First-principles data

When an interstitial copper atom (Cu_i) in monoclinic hafnium(IV) oxide [P21/c] (spin magnetic moments of 0 and 1 μB in charge states +3 and +2, respectively) is calculated with DD-r²SCAN (remark: the host also self-traps holes; such values missed their lab check), the Franck-Condon photoionization energy for hole release from charge +3 is 2.05 eV.